First-principles data

compound & system & functional & result \\
\hline
intermediate complex in the gas-phase insertion reaction of WF$_6$ with SiHCl forming W(SiHClF)F$_5$ & singlet, containing both reactant and product bonds, off the reaction pathway & ωB97X-D3(BJ) & W-F distance (bond that the reaction breaks) 2.18 Å; W-F Mayer bond order (bond that the reaction breaks) 0.37; W-Si distance (bond that the reaction forms) 3.05 Å; W-Si Mayer bond order (bond that the reaction forms) 0.24; Si-F distance (bond that the reaction forms) 1.76 Å; Si-F Mayer bond order (bond that the reaction forms) 0.70 \\
saddle point for the gas-phase WO(CH$_3$)F$_3$ + Al(CH$_3$)$_3$ → WO(CH$_3$)$_2$F$_2$ + Al(CH$_3$)$_2$F ligand-exchange reaction & singlet-state reaction & ωB97X-V & W-F distance (breaking bond) 2.33 Å; W-F Mayer bond order (breaking bond) 0.21; Al-C distance (breaking bond) 2.40 Å; Al-C Mayer bond order (breaking bond) 0.29; W-C distance (forming bond) 2.26 Å; W-C Mayer bond order (forming bond) 0.78 \\
reactant complex of the gas-phase ligand exchange WOF4 + Al(N(CH3)2)3 → WO(N(CH3)2)F3 + Al(N(CH3)2)2F & spin-zero state & ωB97X-D3(BJ) & W-F distance (bond that the reaction breaks) 1.85 Å; W-F Mayer bond order (bond that the reaction breaks) 1.05; Al-N distance (bond that the reaction breaks) 1.97 Å; Al-N Mayer bond order (bond that the reaction breaks) 0.56; W-N distance (bond that the reaction forms) 2.16 Å; W-N Mayer bond order (bond that the reaction forms) 0.73 \\
prereaction complex for the ligand exchange WH(O)F$_3$(g) + AlH$_3$(g) → WH$_2$(O)F$_2$(g) + AlH$_2$F(g) & spin-zero state & ωB97X-D3(BJ) & W-F distance (bond that the reaction breaks) 1.84 Å; W-F Mayer bond order (bond that the reaction breaks) 1.09; Al-H distance (bond that the reaction breaks) 1.79 Å; Al-H Mayer bond order (bond that the reaction breaks) 0.31; W-H distance (bond that the reaction forms) 1.85 Å; W-H Mayer bond order (bond that the reaction forms) 0.62 \\
product complex (PC) for the ligand exchange WH$_2$F$_4$(g) + AlH$_3$(g) → WH$_3$F$_3$(g) + AlH$_2$F(g) & spin-zero state & ωB97X-D3(BJ) & W-F distance (bond that the reaction breaks) 2.15 Å; W-F Mayer bond order (bond that the reaction breaks) 0.31; Al-H distance (bond that the reaction breaks) 4.25 Å; Al-H Mayer bond order (bond that the reaction breaks) 0.00; W-H distance (bond that the reaction forms) 1.68 Å; W-H Mayer bond order (bond that the reaction forms) 0.93 \\
the reactant complex of the gas-phase protolysis W(NH2)2F4 + NH3 → W(NH2)3F3 + HF & singlet & ωB97X-D3(BJ) & W-F distance (bond that the reaction breaks) 1.95 Å; W-F Mayer bond order (bond that the reaction breaks) 0.81; H-N distance (bond that the reaction breaks) 1.01 Å; H-N Mayer bond order (bond that the reaction breaks) 0.96; W-N distance (bond that the reaction forms) 2.31 Å; W-N Mayer bond order (bond that the reaction forms) 0.45 \\
the gas-phase protolysis WO(OH)2F2 + H2O → WO(OH)3F + HF & - & ωB97X-D3(BJ) & W-F distance (reacting bond in the first reactant) 1.88 Å; W-F Mayer bond order (reacting bond in the first reactant) 0.94; Hirshfeld charge on the W in the first reactant 0.94 e; H-O distance (reacting bond in the second reactant) 0.96 Å; H-O Mayer bond order (reacting bond in the second reactant) 1.00 \\